First-principles data

tetragonal CdTlF2Cl (P4mm), bromine on the chlorine site, x_Br = 16.7%; GW (G₀W₀@r2SCAN); computed max. energy gap near E_F: 4.559 eV; computed ε(lowest unoccupied) − ε(highest occupied): 4.559 eV
tetragonal RhCaSiN (P4/nmm), (100)-oriented surface, 3.9 Å thick; PBEsol+DMFT; maximum PM-phase persistent d-shell moment: 0.000 μB; largest instantaneous d-shell magnetic moment: 0.969 μB
InMoO4F (C2/m), P substituting for O (site 3 of 3), 1 in 16; rMS-RPBEl; total spin magnetic moment of the cell: 1 μB; largest atomic spin magnetic moment: 0.341 μB
IrNi5 (P-62m); PBEsol; C13: 160.3 GPa; C33: 422.1 GPa; C44: 67.08 GPa; largest atomic spin magnetic moment: 0.723 μB; Hill-averaged Poisson ratio: 0.333; polycrystalline longitudinal sound velocity: 5.533 km/s
hexagonal Zr2N2Te (P6_3/mmc), (11-20)-oriented surface, 3.7 Å thick; r²SCAN; E_vac − E_CBM: 4.51 eV
Ca4Sr8Ba, thin (100)-oriented layer, ~7 Å thick, indexed on the ordered crystal's axes, outermost Ca replaced by Eu; HSE06; total magnetic moment per atom: 1.26 Bohr magnetons per atom
monoclinic Ni2V2Ba2AsP3 (C2); SOGGA (remark: doubtful: it includes the strain energy of another functional's geometry); E_form: -0.86 eV/atom
monoclinic HfSnK2Se4 (P2/m), antimony on the tin site, 1 in every 4 substituted; r²SCAN; substitution energy: 1.03 eV